compound  case  functional  remark  result
Si substituting for Ru at the metastable form of the coincidence interface of RuAl(110) with O-terminated α-quartz SiO2(0001)  energetically preferred site, 1.26 nm² of interface per solute atom, 10:6 surface cells matched at 0°, mismatch strain of 1.1% and -1% taken up by SiO2  r2SCAN  an idealized interface, with no sites tried inside the SiO2; the partner has distorted; the clean interface may be only metastable; may not be fully relaxed; the host has moments that may be an artifact; the interface was relaxed in a higher electronic state  distance between the silicon solute and its closest oxygen neighbor 1.69 angstrom; distance between the silicon solute and its closest ruthenium neighbor 2.31 angstrom; Bader charge of the silicon solute 1.27 e; V_Voronoi of the Si solute 14.6 Å^3
Si at the Cu(111)/α-quartz SiO2(0001) coincidence interface with O-terminated SiO2  energetically preferred site, 0.66 nm² of interface per solute atom, 4:1 surface cells matched at 0°, mismatch strain of 2.8% and 2.8% taken up by SiO2  r2SCAN  an idealized interface, with no sites tried inside the SiO2  distance between the silicon solute and its closest oxygen neighbor 1.62 angstrom; distance between the silicon solute and its closest copper neighbor 2.24 angstrom; Bader charge of the silicon solute 2.00 e; V_Voronoi of the Si solute 11.4 Å^3